Simulation summary

When BaB2SiO6 in R-3 is calculated with DFT (PBEsol) (remark: doubtful: two programs disagree under PBEsol), the me* is 1.40 m₀. When BiLi₂Rb₄Sb in Amm2, no. 38 (+3% uniaxial strain along [001], other dimensions held) is calculated with evGW0@PBEsol, the theoretical energy gap is 1.09 eV. When IKO₆Sr₂ in R-3, no. 148 (+1.5% biaxial strain in the (11-20) plane) is calculated with r2SCAN+D3(BJ) (remark: doubtful: the cells may differ in a second way, such as a distortion that only some of them made, so their differences needn't come from the stated change), the theoretical energy gap is 3.46 eV. We ran DFT (PBEsol) on AlMg₂Zn₃ in R-3m, no. 166 (remark: without LO-TO splitting) and found that its top zone-centre optical mode is 348 cm^-1. We ran HSE06 hybrid DFT on BInPSb in Pmm2, no. 25 and found that its formation energy from the elements is 0.03 eV/atom. We ran AM05 on ordered Mg₀.₂Cd₀.₄Hg₀.₄Se in R3m, no. 160 and found that its formation energy from the elements is -0.56 eV/atom. We ran PET-MAD-S 1.6 (machine-learned potential) on Al₆Lu₂Pd in P-3m1, no. 164 and found that its shear modulus (VRH average) is 46.78 GPa, its aggregate Young's modulus Y (VRH) is 119.6 GPa, its C11 is 160.3 GPa, its C12 is 45.35 GPa, its C13 is 61.08 GPa and its C33 is 154.6 GPa. We ran WC on PtCuSb2 in P-3m1 (on the lattice of NiCuSb2) (remark: doubtful) and found that its average band velocity magnitude at EF is 8.231 10⁵ m/s.